With HSE03, we obtain for Mg4AgIn5 (110) [P4/mmm, tetragonal] (9.1 Å slab) (remark: doubtful) a near-Fermi-level density of states (DOS, window half-width ≈ 0.2 eV) of 0.472 states/eV per atom. With LDA, we obtain for IrRh3 [I4/mmm, tetragonal] a near-Fermi-level density of states (DOS, window half-width ≈ 0.2 eV) of 1.156 states/eV per atom and an avg. Fermi velocity vF of 4.888 10⁵ m/s. With HSE06, we obtain for the (010) surface of MgIrP [P21/c] (10.3 Å film) a near-Fermi-level density of states (DOS, window half-width ≈ 0.2 eV) of 0.208 states/eV per atom. With PBEsol+SOC, we obtain for a slab model of the (001) surface of MgY2Se3 (slab thickness of about 9 Å, indexed in the ordered cell, Y atoms nearest the surface replaced with Dy) a near-Fermi-level density of states (DOS, window half-width ≈ 0.2 eV) of 2.409 states/eV per atom, a largest local spin magnetic moment μ_spin of 4.284 μ_B and a maximum absolute site-resolved orbital moment m_orb of 2.889 μ_B. With HSEsol, we obtain for Zr2InN (001) [Cmcm, orthorhombic] (6.9 Å slab) a near-Fermi-level density of states (DOS, window half-width ≈ 0.2 eV) of 0.487 states/eV per atom. Calculations on La4YSn3 (101) [I4/mcm, tetragonal] (5.6 Å slab) with HISS yield a near-Fermi-level density of states (DOS, window half-width ≈ 0.2 eV) of 0.714 states/eV per atom. With HSE06, we obtain for Hf2NbAg (110) [P4/mmm, tetragonal] (7.1 Å slab) (remark: doubtful) a near-Fermi-level density of states (DOS, window half-width ≈ 0.2 eV) of 1.033 states/eV per atom. With WC, we obtain for the (111) surface of RhPt3 [Pm-3m] (4.5 Å film) (remark: doubtful) a near-Fermi-level density of states (DOS, window half-width ≈ 0.2 eV) of 2.260 states/eV per atom. Calculations on Ca2AgCu2 (100) [C2/c, monoclinic] (14.2 Å slab) with AM05 yield a near-Fermi-level density of states (DOS, window half-width ≈ 0.2 eV) of 0.476 states/eV per atom. With HSE06, we obtain for the (010) surface of Pt6NiZn2 [Fmmm] (11.2 Å film) a near-Fermi-level density of states (DOS, window half-width ≈ 0.2 eV) of 0.357 states/eV per atom, a spin polarisation of the electronic states near the Fermi level of 2.93 % and a largest local spin magnetic moment μ_spin of 1.452 μ_B. Calculations on Ca4Mg (001) [P-42_1c, tetragonal] (15.4 Å slab) with HISS (remark: doubtful) yield a near-Fermi-level density of states (DOS, window half-width ≈ 0.2 eV) of 0.835 states/eV per atom. With PBEsol, we obtain for CaMg4Au2 (001) [P4_2/mnm, tetragonal] (11.1 Å slab) (remark: doubtful) a near-Fermi-level density of states (DOS, window half-width ≈ 0.2 eV) of 0.467 states/eV per atom.